First-principles data

Task: estimate the r2SCAN+rVV10 result for a stepped Ag(100) surface with a single Bi adatom at a close-packed step (remark: this method missed its lab check on metal adatoms).
Answer: E_ads(step foot) relative to the gas-phase atom (negative = exothermic) -3.172 eV

Task: estimate the GGA-PBEsol result for a single Hf adatom at a B step (with a triangular microfacet) of Ti(0001) (remark: the same calculation in r2SCAN+rVV10 missed its lab check on metal adatoms; the adatom is metastable, as it's lower once it enters or rearranges the surface).
Answer: E_ads(step foot) relative to the gas-phase atom (negative = exothermic) -6.947 eV